DFT results

According to r²SCAN, Ru2Sc3 (P6_3/m) (keeping the Lu3Ru2 lattice) has a mean distance to the nearest neighbour of 2.753 Å and a mean distance from the Sc site to its 13 nearest neighbours of 3.259 Å.